Sn2Nb2O7 (C2/m) was studied in r2SCAN meta-GGA, where its mean net atomic charge of Sn from Bader analysis equals 1.49 e, its mean net atomic charge of Nb from Bader analysis equals 2.77 e and its mean net atomic charge of O from Bader analysis equals -1.22 e.
Within r2SCAN meta-GGA, Ba5In4 (No. 12) is found to have a 5p-projected electron count per Ba site in the occupied bands of 6.0, a mean energy of the filled barium 5p states measured from the Fermi level of -14.32 eV, a 5s-projected electron count per In site in the occupied bands of 1.5, a mean energy of the filled indium 5s states measured from the Fermi level of -5.12 eV, a 5p-projected electron count per In site in the occupied bands of 2.9 and a mean energy of the filled indium 5p states measured from the Fermi level of -1.26 eV.
Within r2SCAN meta-GGA, Lu3TaO7 (C2221) is found to have a 5d-projected electron count per Lu site in the occupied bands of 1.2, a DOS-weighted average of E − E_VBM over occupied Lu 5d states of -2.91 eV, a 4f-projected electron count per Lu site in the occupied bands of 14, a DOS-weighted average of E − E_VBM over occupied Lu 4f states of -2.05 eV, a 5d-projected electron count per Ta site in the occupied bands of 2.3 and a DOS-weighted average of E − E_VBM over occupied Ta 5d states of -4.48 eV.
Within r²SCAN+SOC, C4H12AgCsN2O8S4 (No. 15) is found to have a hole-band spin splitting of 0.00 meV, a spin-splitting coefficient αVB of 0.00 eV Å, a spin splitting of the conduction band of 0.00 meV and a spin-splitting coefficient αCB of 0.00 eV Å.
In2O7Pt2 (No. 227) was studied in r2SCAN meta-GGA, where its splitting of the top two valence bands equals 0.00 eV.
Within r2SCAN meta-GGA, Ca2Ni3Sn (R-3m) is found to have a volume-normalized absorption cross section of a small nanosphere in water (400–700 nm) of 27 μm²/μm³ and a volume-normalized absorption cross section of a small nanosphere in water (700–1350 nm) of 5.2 μm²/μm³.
CsTl(SO4)2 (P-3) was studied in r2SCAN meta-GGA, where its minimum S–O interatomic distance equals 1.45 Å, its minimum Tl–O interatomic distance equals 2.24 Å and its minimum Cs–O interatomic distance equals 3.14 Å.
Within r2SCAN meta-GGA, Pd5Pt6Sb (No. 71) is found to have an average Bader volume of Pd of 14.2 Å3, an average Bader volume of Pt of 16.6 Å3 and an average Bader volume of Sb of 14.8 Å3.
Within r2SCAN meta-GGA, CuPSiTi (No. 129) is found to have a shear elastic modulus of 91.7 GPa, a Young's modulus of 227 GPa, a Poisson's ratio of 0.24, a ρ of 5.20 g/cm^3, a bulk modulus of 142 GPa and a universal anisotropy index (5G_V/GR + KV/KR − 6) of 0.19.
AuHg2In3Li3 (No. 189) was studied in r2SCAN meta-GGA, where its mean net atomic charge of Li from Bader analysis equals 0.88 e, its mean net atomic charge of Au from Bader analysis equals -1.13 e, its mean net atomic charge of Hg from Bader analysis equals -0.92 e and its mean net atomic charge of In from Bader analysis equals 0.11 e.
ordered Cs0.75Li0.25I (No. 63) was studied in r²SCAN+rVV10, where its minimum Li–I interatomic distance equals 2.82 Å and its minimum Cs–I interatomic distance equals 3.77 Å.
Within r²SCAN+U, MoO6Sr2V (No. 10) is found to have a volume of 12.2 Å3/atom.
Within r2SCAN meta-GGA, Ni2Rh7Ru2 (No. 2) is found to have a 3d-projected electron count per Ni site in the occupied bands of 8.7, a mean energy of the filled nickel 3d states measured from the Fermi level of -2.03 eV, a 4d-projected electron count per Ru site in the occupied bands of 7.1, a mean energy of the filled ruthenium 4d states measured from the Fermi level of -3.23 eV, a 4d-projected electron count per Rh site in the occupied bands of 8.2 and a mean energy of the filled rhodium 4d states measured from the Fermi level of -3.18 eV.
Within r2SCAN meta-GGA, BeF4InTl (No. 11) is found to have an electron effective mass along the b axis of 0.63 m_e, an effective mass mn* for electrons 4° away from the c axis of 0.68 m_e and an electron eff. mass (4° off the (100) normal) of 5.2 m_e.
Within r2SCAN meta-GGA, AgO9P3 (No. 20) is found to have an average Bader volume of Ag of 13.9 Å3, an average Bader volume of P of 2.9 Å3 and an average Bader volume of O of 15.2 Å3.
Ba3Si2As4 (C2/c) was studied in r²SCAN+rVV10, where its splitting of the top two valence bands equals 0.06 eV.
Within r²SCAN+rVV10, phosphoryl fluoride (POF3) (No. 164) is found to have an electron effective mass m* of 0.64 m_e.
Within HSE06 hybrid DFT, orthorhombic La-123 is found to have a magnitude of the largest Cu magnetic moment within atomic spheres of 0.67 μ_B.
Within r²SCAN+rVV10, SrGa2Se4 (I422) is found to have a splitting of the top two valence bands of 0.01 eV.
AlPt2Sr2 (No. 71) was studied in r2SCAN meta-GGA, where its volume-normalized absorption cross section of a small nanosphere in water (400–700 nm) equals 27 μm²/μm³ and its volume-normalized absorption cross section of a small nanosphere in water (700–1350 nm) equals 7.1 μm²/μm³.
Within r2SCAN meta-GGA, SrZnGe3 (I4mm) is found to have an elastic constant C11 of 84.3 GPa, an elastic constant C12 of 69.4 GPa, an elastic constant C13 of 33.0 GPa, an elastic constant C33 of 113 GPa, an elastic constant C44 of 37.7 GPa and an elastic constant C66 of 14.1 GPa.
Within r2SCAN meta-GGA, Au2In3Pd3 (No. 193) is found to have a Pd 4d PDOS at EF (states/eV/Pd atom) of 0.22, an Au 5d PDOS at EF (states/eV/Au atom) of 0.13, an In 5s PDOS at EF (states/eV/In atom) of 0.11 and an In 5p PDOS at EF (states/eV/In atom) of 0.47.
Within r²SCAN+rVV10, GeLa4Sb2Se (No. 10) is found to have a plasma energy of 1.44 eV, an RMS Fermi velocity of 4.81 ×10⁵ m/s, a λ × ρ0 of 120 ×10⁻¹⁶ Ω m², a minimum plasma frequency of 1.39 eV, an ωp,max of 1.49 eV and a ρ × λ (best axis) of 113 ×10⁻¹⁶ Ω m².
Within r2SCAN meta-GGA, Cu2GeSnY2 (No. 156) is found to have an ε2 at 3 eV excluding the intraband (Drude) term of 11 and an ε2 at 5 eV excluding the intraband (Drude) term of 10.
Within r2SCAN meta-GGA, CaAu3 (P63/mmc) is found to have a 5d-projected electron count per Au site in the occupied bands of 9.8 and a mean energy of the filled gold 5d states measured from the Fermi level of -4.36 eV.
EuF5Y (No. 15) was studied in r2SCAN meta-GGA, where its formation energy per atom equals -4.32 eV atom⁻¹.
Bi2Ca5Sb2 (No. 64) was studied in r²SCAN+rVV10, where its modulus of the antimony nuclear quadrupole coupling e²Qq/h equals 609 MHz and its maximum antimony nuclear quadrupole resonance (NQR) frequency equals 183 MHz.
Hf2Sc (No. 15) was studied in r2SCAN meta-GGA, where its average Bader volume of Sc equals 13.3 Å3 and its average Bader volume of Hf equals 27.6 Å3.
Within r2SCAN meta-GGA, Cu4HfPt (No. 216) is found to have a formation energy per atom of -0.43 eV atom⁻¹.
NiMnPdS4 (Imma) was studied in r2SCAN meta-GGA, where its ρλ product along the least favorable axis equals 31.3 ×10⁻¹⁶ Ω m² and its charge-current spin polarization Pj equals 5 %.
Within r2SCAN meta-GGA, Ba3Pd2Pt7 (No. 166) is found to have a DOS(EF) of 0.51 per eV per atom.
lithium pyrophosphate (Li4P2O7) (No. 14) was studied in r2SCAN meta-GGA, where its elastic constant C44 equals 31.7 GPa, its elastic constant C55 equals 47.5 GPa, its elastic constant C66 equals 23.2 GPa, its elastic constant C15 equals 3.0 GPa, its elastic constant C25 equals -0.4 GPa and its elastic constant C35 equals 4.4 GPa.